cubic ZnCoFe₄O₈ in F-43m by HSE06 -> high-frequency dielectric constant 4.90, n 2.21, linear birefringence 0.000, sub-bandgap reflectance 0.143, electronic polarisability 20.4 Å³ per formula unit
monoclinic Zn₂Ta₂O₇ in C2/m by HSE06 -> high-frequency dielectric constant 3.60, n 1.90, linear birefringence 0.040, sub-bandgap reflectance 0.096, electronic polarisability 16.4 Å³ per formula unit
monoclinic NiMn₂(PO₄)₃ in C2 by r2SCAN+U and HSE06 -> high-frequency dielectric constant 3.82, ε_ion 5.05, n 1.95, linear birefringence 0.046, sub-bandgap reflectance 0.104, electronic polarisability 24.1 Å³ per formula unit
cubic Li₆VCl₈ in Fm-3m by r2SCAN+U and HSE06 -> high-frequency dielectric constant 2.89, ε_ion 7.41, n 1.70, linear birefringence 0.000, sub-bandgap reflectance 0.067, electronic polarisability 24.9 Å³ per formula unit
hexagonal Sb₂Si₃O₉ in P6₃/m by HSE06 -> high-frequency dielectric constant 3.15, n 1.78, linear birefringence 0.068, sub-bandgap reflectance 0.078, electronic polarisability 18.7 Å³ per formula unit
tetragonal K₂UO₄ in I4/mmm by HSE06 -> high-frequency dielectric constant 3.25, n 1.80, linear birefringence 0.165, sub-bandgap reflectance 0.082, electronic polarisability 12.7 Å³ per formula unit
Ba2CuScO4 in P4/mmm by r2SCAN -> high-frequency dielectric constant 4.45, ε_ion 13.9, n 2.11, linear birefringence 0.007, sub-bandgap reflectance 0.127, electronic polarisability 17.3 Å³ per formula unit
cubic Rb₂KHoF₆ by HSE06 -> high-frequency dielectric constant 1.93, n 1.39, linear birefringence 0.000, sub-bandgap reflectance 0.027, electronic polarisability 11.4 Å³ per formula unit
orthorhombic Ba₂CuO₃ in Immm by PBEsol+U -> high-frequency dielectric constant 8.49, ε_ion 11.3, n 2.91, linear birefringence 1.800, sub-bandgap reflectance 0.239, electronic polarisability 17.0 Å³ per formula unit
monoclinic Y₂MgHfO₆ in P2₁/c by HSE06 -> high-frequency dielectric constant 3.84, n 1.96, linear birefringence 0.049, sub-bandgap reflectance 0.105, electronic polarisability 14.1 Å³ per formula unit
rhombohedral Ba₃SrZn₂W₂O₁₂ in R3m by r2SCAN -> high-frequency dielectric constant 4.52, ε_ion 30.9, n 2.13, linear birefringence 0.001, sub-bandgap reflectance 0.130, electronic polarisability 34.0 Å³ per formula unit
orthorhombic In₂Mo₃O₁₂ in Pbcn by HSE06 -> high-frequency dielectric constant 2.87, n 1.69, linear birefringence 0.025, sub-bandgap reflectance 0.066, electronic polarisability 28.9 Å³ per formula unit
SnGe4Te4Se in R3m by r2SCAN and r2SCAN+rVV10 -> high-frequency dielectric constant 34.1, ε_ion 50.1, n 5.84, linear birefringence 0.603, sub-bandgap reflectance 0.501, electronic polarisability 59.6 Å³ per formula unit
CoMnO4 in Pmc21 by HSE06 -> high-frequency dielectric constant 7.40, n 2.72, linear birefringence 1.315, sub-bandgap reflectance 0.214, electronic polarisability 9.92 Å³ per formula unit
monoclinic Mg₂V₂O₇ in C2/c by r2SCAN -> high-frequency dielectric constant 3.36, ε_ion 3.72, n 1.83, linear birefringence 0.084, sub-bandgap reflectance 0.086, electronic polarisability 15.4 Å³ per formula unit
orthorhombic Ga₂Te₃ in Imm2 by HSE06 -> high-frequency dielectric constant 8.96, n 2.99, linear birefringence 0.021, sub-bandgap reflectance 0.249, electronic polarisability 27.1 Å³ per formula unit
orthorhombic RbNbB₂O₆ in Pmn2₁ by r2SCAN -> high-frequency dielectric constant 3.16, ε_ion 6.93, n 1.78, linear birefringence 0.047, sub-bandgap reflectance 0.078, electronic polarisability 14.1 Å³ per formula unit; vs experimental value: RbNbB2O6 (phase not stated): refractive index = 1.802 (at 589 nm, greatest principal value)
monoclinic BaCaFeN₂ in C2/m by HSE06 -> high-frequency dielectric constant 6.37, n 2.52, linear birefringence 0.328, sub-bandgap reflectance 0.187, electronic polarisability 15.1 Å³ per formula unit
orthorhombic Y₂CrVO₈ in F222 by r2SCAN+U and HSE06 -> high-frequency dielectric constant 3.89, ε_ion 8.38, n 1.97, linear birefringence 0.206, sub-bandgap reflectance 0.107, electronic polarisability 18.6 Å³ per formula unit
1T-Gd₂CCl₂ by r2SCAN+rVV10 and HSE06 -> high-frequency dielectric constant 6.17, ε_ion 32.2, n 2.48, linear birefringence 0.717, sub-bandgap reflectance 0.181, electronic polarisability 17.0 Å³ per formula unit
monoclinic Ba₆Te₅Se in C2/m by r2SCAN and r2SCAN+rVV10 -> high-frequency dielectric constant 5.30, ε_ion 6.18, n 2.30, linear birefringence 0.001, sub-bandgap reflectance 0.155, electronic polarisability 70.8 Å³ per formula unit
orthorhombic IO₂F in P2₁2₁2₁ by r2SCAN and r2SCAN+rVV10 -> high-frequency dielectric constant 4.11, ε_ion 7.40, n 2.03, linear birefringence 0.201, sub-bandgap reflectance 0.115, electronic polarisability 6.90 Å³ per formula unit
monoclinic NaLa₂RuO₆ in P2₁/c by r2SCAN and HSE06 -> high-frequency dielectric constant 4.70, ε_ion 16.4, n 2.17, linear birefringence 0.064, sub-bandgap reflectance 0.136, electronic polarisability 17.6 Å³ per formula unit
tetragonal Rb₂ScSi₄O₁₀F in I4/m by HSE06 -> high-frequency dielectric constant 2.43, n 1.56, linear birefringence 0.023, sub-bandgap reflectance 0.048, electronic polarisability 20.5 Å³ per formula unit